{"compound": "Pd8CuP2", "space_group": "No. 12", "method": "r²SCAN", "interband ε2 (3 eV)": 10, "interband ε2 (5 eV)": 5.8}